Simulation summary

* N<sub>2</sub>TaY (Pnma), (102)-oriented surface: DFT-r2SCAN E<sub>surf</sub> 2.1 J m-2
* EuRuSi<sub>2</sub> (P2<sub>1</sub>/m), (001)-oriented surface: DFT-r2SCAN E<sub>surf</sub> 1.4 J m-2
* CGaHf<sub>2</sub> (P6<sub>3</sub>/mmc), (20-21)-oriented surface: DFT-r2SCAN E<sub>surf</sub> 2.1 J m-2
* cubic gallium mononitride, (110)-oriented surface: r2SCAN+rVV10 E<sub>surf</sub> 2.3 J m-2
* LaCuOSe (lanthanum copper oxyselenide) (P4/nmm), (101)-oriented surface: DFT-r2SCAN E<sub>surf</sub> 0.7 J m-2
* zinc-blende GeSi, (211)-oriented surface: DFT-r2SCAN (remark: may be polar) E<sub>surf</sub> 1.4 J m-2
* FeSi-type ruthenium monosilicide, (210)-oriented surface: DFT-r2SCAN E<sub>surf</sub> 2.5 J m-2
* As<sub>3</sub>Cd<sub>2</sub>NSn<sub>2</sub> (C2), (001)-oriented surface: DFT-r2SCAN E<sub>surf</sub> 0.6 J m-2